Computed values

amorphous phase of InGaZnO$_{4}$ (270 K/ps quench), O atom (neighbours Ga at 1.87 Å (which has 4 O), Zn at 2.07 Å (4 O), In at 2.15 Å (5 O), In at 2.29 Å (5 O); 4.48 Å from the defect) at an O vacancy holding one H (charge 0; as H on metal; the missing O was bonded to 2 In and 1 Zn; nearest metals In at 1.8 Å, In at 2.0 Å, In at 2.6 Å, Ga at 3.2 Å and Ga at 3.3 Å) | HSE06 on r²SCAN geometries (remark: a learned potential made the glass; this form is never the stable one in HSE06) | net s spin on the atom (in its PAW sphere): 0.005 electrons | net p spin on the atom (in its PAW sphere): 0.049 electrons